DFT results

Sc<sub>3</sub>HfPd<sub>4</sub> (R-3m), (11-20) slab, 6.9-Å-thick slab by r2SCAN → average nearest-neighbor distance 2.736 angstrom, separation of the film's two opposite outermost atomic planes 4.783 angstrom, shortest nearest-neighbor distance 2.658 angstrom
LaHS<sub>2</sub> (P2<sub>1</sub>/m) by PBEsol → cell length a 5.493 angstrom, lattice constant b 4.412 angstrom, unit-cell edge length c 7.444 angstrom, density 3.966 g cm⁻³, average nearest-neighbor distance 2.098 angstrom, ∠(a, c) of the conventional cell 108.7 °
TaH<sub>2</sub>, slab cut parallel to the (111) plane, about 10 Å thick, with nitrogen in place of the outermost hydrogen by vdW-DF3-opt2 → workfunction 5.33 eV
Ni<sub>8</sub>N (Fm-3m), (111) slab, 16.4-Å-thick slab by HISS → calculated VBM–CBM gap 0.00 eV
In3AlP2As2 (Fmm2) by HSE06 → V/N 25.5 A^3/atom
Cd<sub>2</sub>Zn<sub>2</sub>Se<sub>3</sub>Te (R3m) by SevenNet-0 (machine-learned potential) → c<sub>44</sub> 12.99 GPa, ν<sub>H</sub> 0.350, longitudinal acoustic velocity (polycrystalline average) 3.526 km/s, speed of sound (shear waves, polycrystal) 1.693 km/s, Debye characteristic temperature from elastic data 186.1 K
Li4Rh2AlGa (P-4m2) by PBEsol (remark: doubtful: two programs disagree under PBEsol) → RI at 193 nm 1.063
Cs<sub>4</sub>K<sub>3</sub>RbHg<sub>4</sub>Te<sub>4</sub> (P222) by HSE06 → density 5.002 g cm⁻³, average nearest-neighbor distance 3.712 angstrom, cell length a 8.769 angstrom, lattice constant b 8.781 angstrom, unit-cell edge length c 8.826 angstrom, average distance from Rb to its 8 nearest neighbors 3.690 angstrom
Ga4Al2P3As3 (Pm), Pb substituting for Al (next to 2 As and 2 P), 1 in 4 by r2SCAN → cell length a 6.859 angstrom, lattice constant b 3.992 angstrom, unit-cell edge length c 9.772 angstrom, ⟨d⟩ from the doped site to its 4 NNs 2.692 angstrom, ΔV/V (per-atom volumes) 3.535 %
Ba<sub>2</sub>CdB<sub>2</sub>O<sub>6</sub>, slab cut parallel to the (100) plane, about 8 Å thick, with strontium in place of the outermost barium by HSE12s → calculated VBM–CBM gap 4.44 eV
WC-type HfS, S-site O, site fraction 1/18 by r2SCAN → mean density of states in a window of roughly ±0.4 eV centred on E<sub>F</sub> 0.089 states/eV per atom
K<sub>2</sub>PdSe<sub>2</sub> (Immm), neutral Se vacancy, 35 atoms per supercell by DSH → calculated maximum gap around the Fermi energy 1.562 eV, calculated energy of the lowest unoccupied state relative to the highest occupied state 1.562 eV
Fe2Ni5 (C2/c), (100) surface, 10.9 Å film by LDA (remark: doubtful: it includes the strain energy of another functional's geometry) → surface energy 3.25 J/m2
Sc2SiTe (R-3m), (10-10) surface, 4.5 Å film by r²SCAN+SOC → mean density of states in a window of roughly ±0.2 eV centred on E<sub>F</sub> 0.689 states/eV per atom
TiSnPt2Se8, V substituting for Pt (site 1 of 2) in a sheet, 1 in 6 by HSE03 → calculated maximum gap around the Fermi energy 0.889 eV, calculated energy of the lowest unoccupied state relative to the highest occupied state 0.889 eV, net spin magnetization integrated over the cell 1 μ_B, largest on-site spin moment 1.275 μ_B
YCuOSe (P4/nmm), (100) slab, 9.6-Å-thick slab by WC (remark: doubtful: it includes the strain energy of another functional's geometry) → surface energy 1.11 J/m2
Li<sub>5</sub>ReN<sub>4</sub> (Pmmn), (010) slab, 6.7-Å-thick slab by HSE06 → calculated VBM–CBM gap 3.27 eV
YUBi<sub>2</sub> (P4/mmm) by PBEsol → bulk modulus K 64 GPa
GaAl<sub>5</sub>P<sub>6</sub> (P31m), P-site Si (site 2 of 3), site fraction 1/18 by TASK → calculated maximum gap around the Fermi energy 2.196 eV, calculated energy of the lowest unoccupied state relative to the highest occupied state 0.000 eV
Zn2SiO4 (I-42d), Re substituting for Si, 1 in 4 by PBEsol+SOC → net spin magnetization integrated over the cell 1.052 μ_B, largest on-site spin moment 0.786 μ_B, maximum on-site orbital magnetic moment (absolute value) 0.029 μ_B
Ba3Mg4La (P4/mmm), (110) surface, 11.7 Å film by r2SCAN → average nearest-neighbor distance 3.498 angstrom, separation of the film's two opposite outermost atomic planes 9.818 angstrom, shortest nearest-neighbor distance 3.255 angstrom
Nb8V2Mo, (100) film, about 8 Å thick (on the ordered crystal's own axes), with W for the outermost V by mBEEF → workfunction 4.14 eV
Cr<sub>2</sub>TiO<sub>4</sub> (C2/c), Ti-site Nb, site fraction 1/4 by PBE0 (remark: doubtful) → calculated maximum gap around the Fermi energy 2.179 eV
Co4ZnAl5 (P4/mmm) by MACE-MPA-0 (machine-learned potential) → V/N 12.3 A^3/atom
Y<sub>2</sub>MnGa<sub>3</sub> (P6<sub>3</sub>/mmc) by r²SCAN+rVV10 → mean density of states in a window of roughly ±0.4 eV centred on E<sub>F</sub> 0.546 states/eV per atom, spin polarization near E<sub>F</sub> 7.67 %, largest on-site spin moment 3.823 μ_B
FeZn<sub>2</sub> (Cmcm), (001) slab, 4.2-Å-thick slab by r2SCAN → spin polarization near E<sub>F</sub> -38.11 %, largest on-site spin moment 3.072 μ_B
Pd3Se (I-4), (110) surface, 14.3 Å film by PET-OMAD-S (machine-learned potential) → surface energy 1.27 J/m2
SnTiNb<sub>2</sub>S<sub>8</sub>, neutral Nb vacancy (site 1 of 2) in a sheet, 36 atoms per supercell by PBEsol (remark: doubtful) → workfunction 5.74 eV
fluorite-type RaF<sub>2</sub>, (111) slab, 11.0-Å-thick slab by HISS → E<sub>vac</sub> − E<sub>CBM</sub> 0.88 eV
Ga5AlN5P (Cm), neutral P-on-N antisite (site 5 of 5), 36-atom cell by GW (G0W0@r²SCAN) → calculated maximum gap around the Fermi energy 1.381 eV, calculated energy of the lowest unoccupied state relative to the highest occupied state 1.381 eV
BaTiO<sub>3</sub> (C2/m), (001) slab, 6.0-Å-thick slab by PBEsol → surface energy 0.77 J/m2
chalcopyrite CdSiAs<sub>2</sub> (I-42d), Si-site Rh, site fraction 1/8 by mBEEF (remark: doubtful) → net spin magnetization integrated over the cell 1 μ_B, largest on-site spin moment 0.388 μ_B